Calculated properties

When tetragonal YbVO<sub>4</sub> (#141) is calculated with revPBE (remark: the same as without the splitting, since it is a metal in revPBE), the maximum Gamma-point phonon wavenumber with the LO-TO correction is 850 cm^-1.

We ran HSE06 on orthorhombic Ag<sub>2</sub>WO<sub>4</sub> (#34) and found that its average volume per atom is 14.3 Å^3/atom.